DFT results

Within PBE0-D3(BJ), gaseous SiMe2(OMe)2 is found to have a Si-C distance (centre to ligand) of 1.856 Å, a Si-O distance (centre to ligand) of 1.648 Å, an intrinsic atomic orbital charge on the central Si of 1.55 e and a Bader charge on the central Si of 3.07 e.

Ru at the Σ13 (510)[001] symmetric tilt grain boundary in bcc Mo (one solute atom per 0.76 nm²) was studied in r²SCAN (remark: this method missed its lab check), where its segregation energy from a substitutional site in bulk Mo (negative if bound) (most stable site) equals -0.91 eV.

Within RPBE//rev-vdW-DF2, the reaction Ru(PF2)2* → Ru(PF2)* + PF2* on Ru(0001) (remark: the saddle has no imaginary mode on a rigid slab) is found to have an activation barrier from the adsorbed reactant of 0.28 eV.

Within r²SCAN+rVV10, the reaction Si-N + HF → Si-F + H-N of one molecule with one Si-N bond in amorphous SiBCN containing 8 atomic percent hydrogen (modeled as Si28B24N54C8H10) (at one 1.67 Å bond picked as typical, with the attacked Si bonded to 3 N and 1 C, and the leaving N to 3 Si at angles of 124° and 140° to the bond, in the product) (remark: the glass is a bond-switching model; other bonds change too; the molecule falls apart with no barrier; the attacked bond doesn't fully break) is found to have a distance from the attacked Si to the leaving N of 1.82 Å, a distance from the attacked Si to the molecule's F of 1.74 Å, a distance from the molecule's F to the transferred H of 2.15 Å and a distance from the leaving N to the transferred H of 1.05 Å.

Within rev-vdW-DF2//r²SCAN+rVV10, MoF6 on the monoclinic HfO2(-111) facet, hydroxylated with 2.3 terminal and 2.3 bridging OH per nm² and carrying 2.3 H2O per nm² (adsorbed as the whole molecule, 0.76 per square nanometre) (remark: not checked against measurements; a bond of the surface opens) is found to have an adsorption energy (negative if bound) of -1.86 eV.

Within HSE06 ΔSCF on r²SCAN+rVV10 geometries, a surface N atom (bonded to 2 H and Si, and to S of the adsorbate; donating an H bond to N; level with the adsorbate-free surface's top heavy atom) beside adsorbed atomic S on β-Si3N4(0001) (6.0 NH2/nm², 6.0 NH/nm²) (surface coverage 0.67 nm⁻²) (remark: its lab check passed, but had no case like this; at best metastable, as a reacted form is lower) is found to have a core-level N 1s binding energy (from the vacuum level of the adsorbate-free surface, calibrated to one measured line) of 404.04 eV and a core-level N 1s binding-energy shift (relative to the substrate's own line) of 3.60 eV.

Within transition-state theory on r²SCAN+rVV10, the reaction MoCl5 → MoCl4* + Cl* at a full inhibitor layer of acetic acid (bound by AcOH + OH* → C2H3O2* + H2O; 4.5 per nm²) on hydroxylated monoclinic ZrO2(-111), with 4.5 bridging OH per nm² (1.33 nm² cell, gas at 10 Pa) (remark: not checked against measurements; a higher saddle may lie on the way; an unconfirmed saddle; other bonds change too; with estimated vibrations) is found to have a Arrhenius activation energy of the reaction from the adsorbed state (400 °C) of 0.92 eV, a log10 of the prefactor of the reaction from the adsorbed state in s⁻¹ (400 °C) of 10.6, a log10 of the rate constant of the reaction from the adsorbed state in s⁻¹ (400 °C) of 3.7 and a log10 of the forward rate per site in s⁻¹, ignoring the reverse reaction (400 °C) of -4.6.

Within r²SCAN+rVV10, the reaction Ru(tmm)(CO)3 → RuC7H6O3(CH3)* (in which the surface's Si-C bond parts, with what it took from the surface in brackets; Ru(tmm)(CO)3 = tricarbonyl(trimethylenemethane)ruthenium) on SiO2 (amorphous, Si-CH3 surface density 4.1/nm²) (A = 1.45 nm² per cell) (remark: one patch of a glass that a learned potential made; the saddle may be that of another motion; the slab may have a lower form) is found to have a O-Si distance at the transition state (a bond that the reaction forms) of 3.04 Å, a C-C distance at the transition state (a bond that the reaction forms) of 1.57 Å, a Si-C distance at the transition state (a bond that the reaction breaks) of 2.31 Å and a lower bound on the transition state's imaginary frequency of 80 cm-1.

Within LDA, Cd-substituted ZnO in the zinc blende structure, with a Cd cation site fraction of 50% (σ = 0, single SQS configuration, Zn24Cd24O48) (remark: not checked against measurements) is found to have a lattice constant a of 4.730 Å.

a shorted parallel-plate capacitor made of (0001)-oriented WZ AlN and (111)-oriented, titanium-terminated TiN electrodes (10-cation-layer monodomain film, abrupt interfaces, NaCl-type TiN strained to match) was studied in LDA on r²SCAN+rVV10 geometries (remark: the same calculation in HSE06 missed its lab check; sensitive to spin), where its electron barrier (interface that the polarization points away from) equals 1.92 eV, its electron barrier (interface that the polarization points toward) equals 2.21 eV, its hole barrier (interface that the polarization points away from) equals 2.41 eV and its hole barrier (interface that the polarization points toward) equals 2.12 eV.

an adatom of Sn on free-standing monolayer 1T-SnS2 was studied in r²SCAN+rVV10 (remark: depends on the cell's size; not checked against measurements), where its formation energy when neutral (from α-Sn) equals 0.88 eV, its formation energy when neutral (Sn-rich) equals 0.88 eV and its formation energy when neutral (S-rich) equals 2.26 eV.

electron ionization of gaseous IrCl2(NH2) with neutral loss of IrCl2 to leave NH2⁺ and 2 free electrons was studied in CCSD(T)//ωB97X-D3(BJ) (remark: not checked against measurements), where its thermochemical threshold energy at 0 K equals 13.85 eV.

Within harmonic transition-state theory on RPBE//rev-vdW-DF2, the reaction Ta(NH3)Cp(CO)* → Ta(NH2)Cp(CO)* + H* on N-terminated ε-TaN(10-11) (remark: the barrier may be far too high, as the path may not begin at the reactant's lowest pose) is found to have a log10 of the forward rate constant in s⁻¹ (200 °C) of 8.9, a log10 of the forward rate constant in s⁻¹ (300 °C) of 9.7, a log10 of the forward rate constant in s⁻¹ (400 °C) of 10.3 and a log10 of the backward rate constant in s⁻¹ (300 °C, per site at unit coverages) of -7.1.

Within collision theory for hard spheres 5 Å across, the gas-phase insertion Al(CH3)2Cl + SiCl2 → Al(SiCl2CH3)(CH3)Cl (remark: not checked against measurements; no saddle was found, and the real rate may be far lower; may be far slower at low pressure) is found to have a log10 of an upper bound on the rate constant in cm³ molecule⁻¹ s⁻¹ (100 °C, high-pressure limit) of -9.5, a log10 of an upper bound on the rate constant in cm³ molecule⁻¹ s⁻¹ (200 °C, high-pressure limit) of -9.4, a log10 of an upper bound on the rate constant in cm³ molecule⁻¹ s⁻¹ (300 °C, high-pressure limit) of -9.4 and a log10 of an upper bound on the rate constant in cm³ molecule⁻¹ s⁻¹ (400 °C, high-pressure limit) of -9.4.

Within PBEsol + Boltzmann transport with a constant mean free path, the Ca-Zn compound CaZn11 (I4_1/amd) (r2SCAN-relaxed structure) (remark: not checked against measurements) is found to have a transverse orbital magnetoresistance Δρ/ρ (averaged over three axes, with field times mean free path at 100 T nm) of 3.5 %, a transverse orbital magnetoresistance Δρ/ρ (averaged over three axes, with field times mean free path at 1000 T nm) of 60 %, a longitudinal orbital magnetoresistance Δρ/ρ (averaged over three axes, with field times mean free path at 100 T nm) of 1.7 % and a longitudinal orbital magnetoresistance Δρ/ρ (averaged over three axes, with field times mean free path at 1000 T nm) of 19 %.

Al-doped ZnO (P63mc, 6.25% of Zn sites substituted, 2.6×10²¹ cm⁻³) (neutral dopants in a periodic supercell, undoped r2SCAN lattice parameters) was studied in r²SCAN (remark: the same calculation in HSE06 missed its lab check), where its change from spin-orbit coupling in the optical effective mass (undoped host with as many electrons in rigid bands) equals 0.0 %.